Simulation summary

| crystal | space group | case | functional | calculated band gap [eV] |
|---|---|---|---|---|
| YZr2N3 | I4/mmm | +1% biaxial strain in the (001) plane, other dimensions held | WC | 0.00 |